Compound, Space group, Functional, Remark, Lowest optical phonon at the zone centre (negative if imaginary) [cm⁻¹]
tetragonal AgRbSi₂, P4/mmm, SevenNet-0 (machine-learned potential), doubtful: it relaxed to a cell whose proportions differ from the given one's by over 8%, -39.50
trigonal ordered Ba₀.₅Sr₀.₅AuP, P3̄m1, vdW-DF2, -, 46.94